Calculated properties

Q: What does r2SCAN give for cubic Pt₇Ga [Fm-3m, #225]?
A: The formation energy per atom is -0.23 eV/atom.

Q: What does r2SCAN give for cubic V₃Cr₃GaGe [Ia-3, #206]?
A: The formation energy per atom is -0.17 eV/atom.

Q: What does HSE06 give for monoclinic GaAl₂As₃ [Cc, #9]?
A: The formation energy per atom is -0.56 eV/atom.

Task: estimate the rev-vdW-DF2 result for monoclinic HfGeTe₄ [Pm, #6].
Answer: formation energy per atom -0.44 eV/atom

Q: What does vdW-DF-cx give for Ir3Te8 [P2/m]?
A: The formation energy per atom is -0.17 eV/atom.

Task: estimate the r2SCAN result for Heusler Ru₂TaAl.
Answer: formation energy per atom -0.83 eV/atom

Q: What does HSE06 give for hexagonal CaO [P6₃/mmc, #194]?
A: The formation energy per atom is -2.83 eV/atom.
In the lab, CaO (cubic, Fm-3m) shows a formation enthalpy of -635.1 kJ/mol (298 K).

Task: estimate the r2SCAN+rVV10 result for triclinic GaAl(H₂S)BrCl₅·H₂O [P-1, #2].
Answer: formation energy per atom -1.19 eV/atom

Q: What does r2SCAN give for tetragonal Li₂AgTaTe₄ [P-42m, #111]?
A: The formation energy per atom is -0.63 eV/atom.

Q: What does r2SCAN give for BeGaBO4 [R3]?
A: The formation energy per atom is -2.51 eV/atom.

Q: What does r2SCAN give for monoclinic SrLa₇Ni₄Se₈S₈ [Cm, #8]?
A: The formation energy per atom is -1.80 eV/atom.

Q: What does r2SCAN give for Sr7CaIr2O12 [R32]?
A: The formation energy per atom is -2.54 eV/atom.